## interstitial O atom near the interface of a SiO2 layer on Si(110), 1.2 Å into the Si from interface 2, bonded to 2 Si at charge 0, bonded to 2 Si at charge -2
r2SCAN meta-GGA results
remark: one site in one model; one charge is only metastable; its rebonding leaves an atom further out short of a bond; a charge may be bound only by the small cell; the same calculation in HSE06 missed its lab check
transition level above valence band of Si (0/-1): 3.38 eV
transition level above valence band of Si (-1/-2): 0.81 eV

## amorphous oxide of Ga and Zn in the atomic ratio 2:1, O atom (bonded to 1 Ga and 3 Zn; to 2 Ga and 3 Zn without the defect; 2.32 Å from the defect) at an O vacancy holding two H (charge +2; as one H on metal and a hydroxyl; the missing O was bonded to 2 Ga and 2 Zn; nearest metals Ga at 1.9 Å, Zn at 1.9 Å, Ga at 2.4 Å, Zn at 2.5 Å and Zn at 3.3 Å)
HSE06 on r2SCAN geometries results
remark: such values missed their lab check; a learned potential made the glass
quadrupole coupling C_Q of ¹⁷O: -3.46 MHz

## C (Fd-3m, #227), brittle cleavage parallel to the (311) crystallographic plane, cut between atomic planes 0.80 Å apart, reconstructed in a cell of 4.36 × 5.03 Å at 107°
r2SCAN+rVV10 on r2SCAN geometries results
remark: not checked against measurements
relaxed work of separation (both faces together, for the lowest structure found in r2SCAN): 10.16 J/m²

## amorphous InGaZnO4 with 6.9 OH/nm², band of the O-H stretch of hydrogen-bonded OH bonded to two Zn (one mode per cell) at the reacting site after the step O-H* + AlMe3 → O-AlMe2* + CH4, cell area 1.2 nm²
GGA-PBEsol results
remark: not checked against measurements; one small patch, and a learned potential made the glass; the product may have lower forms
infrared intensity (per cell, field normal to the surface): 23 km/mol

## amorphous In-Ga-Zn oxide (In:Ga:Zn = 1:2:1), H atom (of a hydroxyl; nearest O at 0.979 and 1.91 Å; its O has Zn at 1.95 Å (which has 4 O), Zn at 1.95 Å (4 O), In at 2.64 Å (4 O)) at interstitial H (charge -1; as a hydroxyl; nearest metals Zn at 2.3 Å, Zn at 2.4 Å, Ga at 2.6 Å, Zn at 2.8 Å and Ga at 3.1 Å)
r2SCAN meta-GGA results
remark: such values missed their lab check, which had only other elements; a learned potential made the glass; metals trap two of the electrons, and in HSE06 such forms are almost never as stable as charge +1
quadrupole coupling C_Q of ²H: 0.251 MHz
field-gradient asymmetry η: 0.10

## (001)-oriented anatase TiO2 after surface hydroxylation (4.7 × 10¹⁴ terminal OH groups/cm²), N atom (in C11H24N3Zr; bonded to 2 C and Zr; N-C 1.44 to 1.45 Å, N-Zr 2.02 Å) of reacted ZrCp(NMe2)3 (turned into C11H24N3Zr (with H from the slab, on O)), surface concentration Γ = 0.78 nm⁻²
r2SCAN ΔSCF on r2SCAN+rVV10 geometries results
remark: not checked against measurements; the real surface's full reconstruction is left out; other products may be lower
core-level N 1s binding-energy shift (relative to N bonded to 2 C and Zr in gaseous ZrCp(NMe2)3, a mean over 3 such atoms): 0.05 eV
initial-state part of the N 1s shift (relative to N bonded to 2 C and Zr in gaseous ZrCp(NMe2)3, a mean over 3 such atoms): 1.10 eV
final-state (screening) part of the N 1s shift (relative to N bonded to 2 C and Zr in gaseous ZrCp(NMe2)3, a mean over 3 such atoms): -1.05 eV

## α-Al2O3, substitutional Mo on the Al site (MoAl), charge 0, spin 3/2, about C3 symmetry, nucleus: Al with 6 O at 1.84 to 1.98 Å, 3.53 Å from the atom with the most spin, mean of 3 alike
r2SCAN on HSE06 geometries results
quadrupole coupling eQVzz/h of ²⁷Al: 2.14 MHz
net spin on the atom (in its Voronoi cell): 0.004 electrons

## single Au adatom at a triangular-microfacet step edge (B step) on the (111) face of Ag
transition-state theory on RPBE with r2SCAN+rVV10's prefactor results
remark: the same calculation in r2SCAN+rVV10 missed its lab check on barriers
rate per path of descending the step by a hop (25 °C): 4.6e+07 s⁻¹
rate per path of descending the step by a hop (100 °C): 3.6e+08 s⁻¹
rate per path of descending the step by a hop (250 °C): 3.7e+09 s⁻¹
rate per path of descending the step by a hop (400 °C): 1.4e+10 s⁻¹

## a Si dangling bond (backed by two Si and one O) near the interface of HfSiO4 on Si(001), 0.7 Å into the Si from interface 1, the upper (001) face of Si against HfSiO4, total charge +1, reaction: Si-H + H in a bond of the channel → bare Si + H2
HSE06 hybrid DFT results
remark: one path at one site in one model; the reactants have a lower arrangement; this method missed its lab check
energy of the initial state relative to the neutral dangling bond alone, H2 in the gas and a hole at the valence edge of Si: -0.54 eV

## substitutional Sn (on Ti) at the (011) twin interface in Strukturbericht C54 TiSi2, 0.88 at./nm² of solute, a < b < c
r2SCAN meta-GGA results
remark: not checked against measurements
segregation energy from the same sort of site in bulk TiSi2 (negative if bound) (most stable site): -0.84 eV

## amorphous oxide of Ga and Zn in the atomic ratio 1:1, Ga atom (bonded to 5 O; to 4 O without the defect; 3.96 Å from the defect) at an O vacancy (charge 0; the missing O was bonded to 2 Ga and 1 Zn; nearest metals Ga at 1.5 Å, Ga at 1.7 Å, Zn at 2.5 Å, Ga at 3.5 Å and Ga at 3.8 Å)
r2SCAN meta-GGA results
remark: such values missed their lab check; a learned potential made the glass
quadrupole coupling C_Q of ⁷¹Ga: 22.6 MHz
field-gradient asymmetry η: 0.47

## single Ir adatom at a B step (with a triangular microfacet) of fcc Co(111)
RPBE results
remark: the same calculation in r2SCAN+rVV10 missed its lab check on barriers; the adatom is metastable, as it's lower once it enters or rearranges the surface
hopping barrier on the upper terrace: 0.134 eV
hopping barrier along the step's foot: 0.397 eV
barrier for descending the step by a hop, from its upper edge: 0.996 eV
Ehrlich-Schwoebel barrier by a hop (descent saddle less terrace saddle): 0.812 eV
barrier for descending the step by exchange, from its upper edge: 0.070 eV
Ehrlich-Schwoebel barrier by exchange (descent saddle less terrace saddle): -0.113 eV

## amorphous form of Ga2O3, Ga atom (with a share of the trapped electrons; neighbours O at 1.86, 1.97 and 1.97 Å; nearest metal Ga at 2.62 Å; 1.56 Å from the defect) at an O vacancy (charge 0; the missing O was bonded to 3 Ga; nearest metals Ga at 1.6 Å, Ga at 1.7 Å, Ga at 1.8 Å, Ga at 3.2 Å and Ga at 3.4 Å)
HSE06 on r2SCAN geometries results
remark: such values missed their lab check; a learned potential made the glass
quadrupole coupling C_Q of ⁷¹Ga: -23.2 MHz
field-gradient asymmetry η: 0.62

## bare Si(100), with buckled dimers (p(2×2)), band of the C-C stretch of CH3 bonded to C (mixed with the N-C stretch of CH2 bonded to C and N; the 3rd highest in wavenumber of 3 such; 2 modes per cell) at the reacting site after the step Hf(NEtMe)4 → Hf(NEtMe)3* + NEtMe*, 1.2 nm² cell
r2SCAN+rVV10 results
remark: not checked against measurements; the product may have lower forms
infrared intensity (per cell, field normal to the surface): 17 km/mol

## interstitial-type O defect near the boundary of non-crystalline HfO2 on non-crystalline In2O3, in amorphous HfO2, 2.5 Å away from interface 1, relaxed coordination 2 × Hf + 1 × O in charge state +2 and 3 × Hf in charge state -2
r2SCAN meta-GGA results
remark: one site in one model; shallow levels aren't counted; includes a wider rearrangement of the stack; the defect moves or rebonds away from this site; its depth differs with its charge
stable charge with the Fermi level at the VBM of amorphous In2O3: 2 e
stable charge with the Fermi level at the CBM of amorphous In2O3: -2 e

## atomic O adsorbed on Ru(0001) precovered with 5.9 CH3 per nm², 1.02 nm² cell
r2SCAN+rVV10//rev-vdW-DF2 results
remark: the same calculation in rev-vdW-DF2 missed its lab check on clean surfaces
formation energy (against H2O(g) and H2(g)): -0.36 eV
change in adsorption energy from the clean surface (positive if weaker): 0.36 eV

## zinc-blende ZnS(110), with one H2S for each top Zn, a third of them split into SH and H, band of the wag of SH2 bonded to Zn (the 3rd highest in wavenumber of 3 such; one mode per cell) at the reacting site after the step S-H* + MoO2Cl2 → S-MoO2Cl* + HCl, 1.2 nm² cell
rev-vdW-DF2 results
remark: not checked against measurements; the product may have lower forms
infrared intensity (per cell, field normal to the surface): 1.7 km/mol

## (Y, F)-codoped Hf0.5Zr0.5O2 in the antipolar Pbca structure (3.12% cation and 1.56% anion substitution, respectively), fully relaxed Zr16Hf15YO63F supercell, one special quasi-random structure
r2SCAN+rVV10 results
remark: not checked against measurements
energy relative to the polar Pca21 phase: -15.1 meV per formula unit

## wurtzite AlN (P63mc), Sc on Al's site next to interstitial H, in its lowest form at each charge
HSE06 hybrid DFT results
remark: not checked against measurements
lowest principal value of the elastic dipole (positive if it expands the crystal) (charge +1, Fermi level at the valence band top): 9.0 eV
middle principal value of the elastic dipole (positive if it expands the crystal) (charge +1, Fermi level at the valence band top): 10.4 eV
highest principal value of the elastic dipole (positive if it expands the crystal) (charge +1, Fermi level at the valence band top): 14.8 eV

## intermediate in the aqueous cleavage of the Si-O bond of Si(OH)3-OSi(NH2)3 (a cluster model of silicon oxynitride) by F⁻, 3 further explicit waters, etchant at 1 mol/L, associative path; at this point: adduct
ωB97M-V/SMD//B3LYP-D4 results
Si-O Wiberg bond order (bond to the leaving group): 0.56
intrinsic atomic orbital charge on the central Si: 1.90 e
intrinsic atomic orbital charge on the leaving O: -1.03 e
Si-F Wiberg bond order (new bond): 0.45

## TiN(001)/amorphous ZrO2/TiN(001) with an excess of 5.2 O atoms nm⁻², O atom (bonded to 3 Zr at 2.14 to 2.18 Å; 2.4 Å from the defect's centre; 3.9 Å into the amorphous ZrO2 from the electrode's outer plane) at an O vacancy (1.9 Å into the amorphous ZrO2 from the electrode's outer plane) in a stack
r2SCAN ΔSCF results
remark: atoms' shifts narrowly missed their lab check; one small model of the interface; a lower structure may be missing; the oxide's binding energies are probably too high
core-level O 1s binding energy (from the Fermi level, calibrated to one measured line): 530.04 eV

## zinc-blende AlAs (F-43m, #216), Si-vacancy pair (SiAl–VAs), charge 0, atom: Si with 3 As at 2.46 Å, part of the defect
r2SCAN meta-GGA results
remark: the vacancy's electrons may be shared out unevenly
Bader charge of Si (ground state): 0.58 e

## gaseous Co(NH2), name: amidocobalt
binary-encounter-Bethe (BEB) theory on G0W0 levels//ωB97X-D3(BJ) results
remark: not checked against measurements; spin-contaminated
total electron-impact ionization cross section at 8 eV: 0.0561 Å²
total electron-impact ionization cross section at 10 eV: 0.464 Å²
total electron-impact ionization cross section at 12 eV: 1.06 Å²
total electron-impact ionization cross section at 15 eV: 2.02 Å²
total electron-impact ionization cross section at 20 eV: 3.49 Å²
total electron-impact ionization cross section at 30 eV: 5.41 Å²

## oxygen vacancy (V_O) in the vicinity of the β-Ga2O3(-201)/amorphous Al2O3 interface, d = 1.4 Å from interface 1 into a-Al2O3, local coordination 3 × Al
r2SCAN meta-GGA results
remark: one site in one model; a lower structure may be missing; the same calculation in HSE06 missed its lab check
transition level above valence band of β-Ga2O3 (+2/0): 2.95 eV

## Al2Au (Fm-3m, #225), Mn diffusion via vacancies, Al-substitutional, in a pair with V_Al, rich limits at Δμi = 0 or zero vacancy formation energy, whichever is reached first, without other compounds
optB86b-vdW on r2SCAN geometries results
remark: the same calculation in r2SCAN missed its lab check; diffusion in real samples may be far faster
activation energy of diffusion with equilibrium vacancies (Au-rich): 2.00 eV
activation energy of diffusion with equilibrium vacancies (Al-rich): 2.67 eV

## amorphous In-Ga-Zn oxide (In:Ga:Zn = 5:1:6), Zn atom (with a share of the trapped electrons; neighbours O at 1.99, 2.06 and 2.17 Å; nearest metal Zn at 2.43 Å; 1.6 Å from the defect) at an O vacancy with one H 2.4 Å away (charge -1; as H on metal; the missing O was bonded to 1 In and 2 Zn; the metals nearest to the vacant site are Zn at 1.5 Å, Zn at 1.6 Å, In at 2.4 Å, Zn at 2.8 Å and Zn at 2.9 Å)
LAK on r2SCAN geometries results
remark: such values missed their lab check; a learned potential made the glass; it may ionize in a larger cell; metals trap two of the electrons, and in HSE06 such forms are almost never as stable as charge +1
quadrupole coupling C_Q of ⁶⁷Zn: -24.0 MHz
field-gradient asymmetry η: 0.57

## fully H-covered Ge(111) (one terminal H per top Ge), surface Ge atom (bonded to 3 Ge, and to Mo of the adsorbate; level with the adsorbate-free surface's top heavy atom) beside the adsorbed product of the step Ge-H* + MoO2Cl2 → Ge-MoO2Cl* + HCl, surface concentration Γ = 0.80 nm⁻²
HSE06 ΔSCF on r2SCAN+rVV10 geometries results
remark: its lab check passed, but had no case like this; a 3p hole stands in for the 3d one; the product may have lower forms
core-level Ge 3d5/2 binding energy (from the vacuum level of the adsorbate-free surface, calibrated to one measured line): 33.86 eV
core-level Ge 3d5/2 binding-energy shift (relative to the substrate's own line): 0.05 eV

## reaction Mo(C6H6)2* → Mo(C6H6)* + C6H6* on Si-terminated tetragonal MoSi2(112) precovered with 1.2 C6H6 per nm², surface cell area 1.65 nm²
harmonic transition-state theory on rev-vdW-DF2 results
remark: this method missed its lab check on clean surfaces' barriers; the path may rise further; any barrier to entering the layer is left out; only an estimate, as no saddle converged; may be too fast, as any rise to the separated fragments isn't counted
log10 of the reaction probability per collision from the gas (300 °C, if the layer doesn't block it): 0.0

## fluorinated m-HfO2(-111) at a coverage of 18.3 F atoms nm⁻², O atom (bonded to H and O) of intact adsorbed H2O2, surface concentration Γ = 0.76 nm⁻²
HSE06 ΔSCF on r2SCAN+rVV10 geometries results
remark: not checked against measurements; the surface is metastable, as it has a lower form; a bond of the surface opens; less sure, as electrons probably drifted into a level that the hole pulls down
core-level O 1s binding-energy shift (relative to O bonded to H and O in gaseous H2O2): 0.70 eV

## surface reaction NH3_ad → NH2_ad + H_ad on Si-terminated TaSi2(10-12) in the presence of 7.9 coadsorbed N per nm², surface cell area 1.53 nm²
r2SCAN+rVV10//rev-vdW-DF2 results
remark: the same calculation in rev-vdW-DF2 missed its lab check on clean surfaces' barriers; the barrier may be too high, as the path starts above the reactants' lowest state; the surface itself rearranges; the layer rearranges into a higher form than its reference, and a lower one may exist; the search may have missed a lower arrangement of the layer; may include a further rebuilding of the surface; any barrier to entering the layer is left out
energy of the transition state relative to the gas-phase reactant: -0.35 eV

## a perfect crystal of fcc Cu, pulled normal to (321) at 0 K with the lateral lattice held and no shear, in its smallest cell, which allows no slip, tension positive
r2SCAN meta-GGA results
normal stress (at 30% strain): 22.2 GPa
normal stress (at 33% strain): 21.8 GPa
normal stress (at 36% strain): 21.3 GPa

## bare NiAl(110), ordered monolayer of the alcohol C18H38O (R-OH → RO* + ½ H2, R = octadecyl)
optB88-vdW on rev-vdW-DF2 geometries results
remark: this kind of calculation missed its lab check
packing density with the lowest energy per molecule (out of 3.46 and 4.33): 4.33 molecules/nm²